compound; space group; case; method; remark; result
wurtzite aluminum nitride; -; boron-nitrogen pair (B_Al–N_i), charge +1, Cs symmetry, local vibrational mode: the highest of 2, mainly a stretch of N-N; HSE06 at r2SCAN's lattice; the ground state's spin is unsure; harmonic wavenumber 1541 1/cm
argutite (germanium dioxide); -; silicon-hydrogen pair (Si_Ge–H_i), charge +1, Cs symmetry, local vibrational mode: the 4th highest of 4, mostly of atoms other than the defect's H and Si; r2SCAN; "its lab check passed, but had no case like this; may lie within the host's longitudinal optical band"; "harmonic wavenumber 885 1/cm; ω_harm (defect ²⁸Si → ³⁰Si) 883 1/cm"
m-HfO2(-111) surface without adsorbates; -; "band of the umbrella of CH3 bonded to N (mixed with the antisymmetric deformation of CH3 bonded to Si; 4 modes per cell) at the reacting site after the step SiMe2(NMe2)2 → SiMe2(NMe2)* + NMe2*, cell covering 1.3 square nanometres"; PBEsol; "such values missed their lab check in r2SCAN+rVV10; the product may have lower forms"; intensity-weighted average harmonic wavenumber 1367 1/cm
Ir(111) with 0.25 ML of O in fcc hollows, (2×2); -; "band of the bend of CH bonded to two C and Ir (mixed with the C-C stretch of CH bonded to two C and Ir; the 4th highest in wavenumber of 6 such; one mode per cell) at the reacting site after the step RuCp2 → Ru(C5H5)* + C5H5*, cell covering 1.0 square nanometres"; rev-vdW-DF2; "such values missed their lab check in r2SCAN+rVV10; the product may have lower forms"; harmonic wavenumber 1053 1/cm
zinc-blende GaP; F-43m; O on P's site, charge -1, Cs symmetry, local vibrational mode: the only one; r2SCAN; -; "harmonic wavenumber 539 1/cm; harmonic frequency calculated in the 64-atom host supercell with one k-point 546 1/cm; harmonic vibrational frequency with ¹⁸O substituted for ¹⁶O at the defect O atom 511 1/cm"
a-InGaZnO4 (6.9 OH/nm²); -; "band of the antisymmetric Si-O stretch of O bonded to Ga and Si (mixed with the Ga-O stretch of O bonded to Ga and Si; one mode per cell) at the reacting site after the step O-H* + O-SiH2(NHtBu)* → (O)2SiH2* + tBuNH2 (earlier: SiH2(NHtBu)2 binds at O-H and loses NHtBu as tBuNH2), cell covering 1.2 square nanometres"; rev-vdW-DF2; "such values missed their lab check in r2SCAN+rVV10; one small patch, and a learned potential made the glass; the product may have lower forms"; harmonic wavenumber 940 1/cm
SiO2(101) (α-cristobalite, 4.9 single silanols/nm²); -; "band of the symmetric Si-N stretch of N bonded to two C and Si (mixed with the Si-C stretch of CH3 bonded to Si; symmetric N-C stretch of CH3 bonded to N; one mode per cell) at the reacting site after the step O-H* + SiMe2(NMe2)2 → O-SiMe(NMe2)2* + CH4, cell covering 1.6 square nanometres"; rev-vdW-DF2; "such values missed their lab check in r2SCAN+rVV10; the product may have lower forms; less sure, as it couples to atoms that were held"; harmonic wavenumber 555 1/cm
zincblende gallium arsenide; F-43m; magnesium-nitrogen pair (Mg_Ga–N_As), charge -1, C3v symmetry, local vibrational mode: the highest of 3, 2-fold degenerate; RPBE at r2SCAN's lattice; -; harmonic frequency calculated in the 64-atom host supercell with one k-point 476 1/cm
bare Mo(110); -; "band of the umbrella of CH3 bonded to Mo and Si (mixed with the antisymmetric deformation of CH3 bonded to Mo and Si; 2 modes per cell) at the reacting site before the step F* + SiMe3* → SiMe3F (earlier: SiMe3F dissociates at its bond to F), 1.1 nm² cell"; PBEsol; such values missed their lab check in r2SCAN+rVV10; intensity-weighted average harmonic wavenumber 1287 1/cm
wurtzite GaN; P63mc; F on N's site, charge 0, C1 symmetry, local vibrational mode: the only one, in a phonon gap; RPBE at r2SCAN's lattice; its lab check passed, but had no case like this; harmonic wavenumber 414 1/cm
TiN(111):O (full layer at next-N sites) with H on 1 in 3 O; -; "band of the Mo-O stretch of O bonded to Mo and three Ti (mixed with the symmetric Ti-O stretch of O bonded to Mo and three Ti; one mode per cell) at the reacting site after the step O-H* + MoO2Cl2 → O-MoO2Cl* + HCl, cell covering 0.9 square nanometres"; r2SCAN+rVV10; "such values missed their lab check in r2SCAN+rVV10; an idealized termination; the product may have lower forms"; "harmonic wavenumber 610 1/cm; vibrational wavenumber in the harmonic approximation with hydrogen exchanged for deuterium 612 1/cm"
clean Si(100)-p(2×2) with buckled dimers; -; band of the symmetric Hf-C stretch of CH bonded to two C and Hf (one mode per cell) at the reacting site after the step HfCp(NMe2)3 → Hf(C5H5)(NMe2)2* + NMe2*, cell covering 1.2 square nanometres; r2SCAN+rVV10; the product may have lower forms; "harmonic wavenumber 314 1/cm; vibrational wavenumber in the harmonic approximation with hydrogen exchanged for deuterium 294 1/cm"
Si0.5Ge0.5(100), with OH on each dimer's Si and H on its Ge, on alternate sides of the row; -; "band of the Si-O stretch of OH bonded to Si (mixed with the bend of OH bonded to Si; motion of the slab's own bonds; the lower in wavenumber of 2 such; 3 modes per cell) at the reacting site before the step O-H* + HfCl4 → O-HfCl3* + HCl, 1.2 nm² cell"; rev-vdW-DF2; one random arrangement of the alloy; intensity-weighted average harmonic wavenumber 776 1/cm
2H-WSe2; P63/mmc; P on Se's site next to a vacancy of Se, 2H polytype, at the measured lattice, charge -1, C1 symmetry, local vibrational mode: the highest of 3; r2SCAN; -; harmonic wavenumber 379 1/cm
hexagonal La2O3; P-3m1; interstitial H next to interstitial O, charge -1, at a 6-fold site of O, C2h symmetry, local vibrational mode: the highest of 5, a bend or wag of H across its bonds to O and O; PBEsol at r2SCAN's lattice; the structure may be metastable in r2SCAN; harmonic frequency calculated in the 70-atom host supercell with one k-point 1239 1/cm
adsorbate-free InAs(110); -; "band of the rock of CH3 bonded to Si (mixed with the antisymmetric Si-C stretch of CH3 bonded to Si; the 2nd highest in wavenumber of 3 such; 2 modes per cell) at the reacting site after the step SiMe3(NMe2) → SiMe3* + NMe2*, cell covering 1.6 square nanometres"; rev-vdW-DF2; the product may have lower forms; intensity-weighted average harmonic wavenumber 735 1/cm
hydroxylated α-Al2O3(0001), with 15.3 bridging OH per nm²; -; band of the O-H stretch of hydrogen-bonded OH bonded to two Al (one mode per cell) at the reacting site after the step Ru(dmbd)(CO)3 → Ru(dmbd)(CO)2* + CO (dmbd = 2,3-dimethylbutadiene), 1.4 nm² cell; rev-vdW-DF2; "such values missed their lab check in r2SCAN+rVV10; the product may have lower forms"; harmonic wavenumber 3534 1/cm
bare rutile TiO2(110); -; band of the Mo-O stretch of O bonded to Mo (one mode per cell) at the reacting site after the step MoO2Cl2 → MoO2Cl* + Cl*, 1.1 nm² cell; r2SCAN+rVV10; "such values missed their lab check in r2SCAN+rVV10; the product may have lower forms"; harmonic wavenumber 1038 1/cm
β-Si3N4(0001) with 6.0 NH2/nm² and 6.0 NH/nm²; -; "band of the N-C stretch of CH2 bonded to C and N (mixed with the N-C stretch of CH3 bonded to N; the higher in wavenumber of 2 such; 3 modes per cell) at the reacting site after the step N-H* + Hf(NEtMe)4 → N-Hf(NEtMe)3* + HNEtMe, cell covering 1.5 square nanometres"; PBEsol; "such values missed their lab check in r2SCAN+rVV10; the product may have lower forms"; intensity-weighted average harmonic wavenumber 1148 1/cm
clean (010) surface of the β polymorph of Ga2O3; -; "band of the skeletal bend at Si bonded to three C and O (mixed with the antisymmetric Ga-O stretch of O bonded to two Ga and Si; skeletal bend at N bonded to two C and two Ga; one mode per cell) at the reacting site after the step SiMe3(NMe2) → SiMe3* + NMe2*, cell covering 1.4 square nanometres"; rev-vdW-DF2; "such values missed their lab check in r2SCAN+rVV10; the product may have lower forms"; harmonic wavenumber 474 1/cm
wurtzite BeO; P63mc; B on Be's site next to F on O's site, charge 0, C1 symmetry, local vibrational mode: the only one; r2SCAN; "its lab check passed, but had no case like this; may lie within the host's longitudinal optical band"; "harmonic wavenumber 1110 1/cm; harmonic wavenumber ν̃ after ¹¹B → ¹⁰B isotope substitution of the defect boron atom 1138 1/cm"
clean Ru(0001); -; "band of the rock of CH3 bonded to N (mixed with the antisymmetric N-C stretch of CH3 bonded to N; the 2nd highest in wavenumber of 4 such; 13 modes per cell) at the reacting site after the step Ta(NMe2)5 → Ta(NMe2)4* + NMe2*, cell covering 1.0 square nanometres"; rev-vdW-DF2; "such values missed their lab check in r2SCAN+rVV10; the product may have lower forms"; intensity-weighted average harmonic wavenumber 1070 1/cm
rutile tin dioxide; P4_2/mnm; nitrogen-niobium pair (N_O–Nb_Sn), charge 0, Cs symmetry, local vibrational mode: the only one, mainly a stretch of Nb-N; RPBE at r2SCAN's lattice; its lab check passed, but had no case like this; harmonic wavenumber 885 1/cm
bixbyite indium oxide; -; silicon-silicon pair (Si_In–Si_In), charge +2, C1 symmetry, local vibrational mode: the 3rd highest of 8 found about its light atoms; r2SCAN; "its lab check passed, but had no case like this; further local modes may be missing"; "harmonic wavenumber 800 1/cm; harmonic vibrational frequency ω after ²⁸Si-to-³⁰Si isotopic substitution of the defect's two Si atoms 791 1/cm"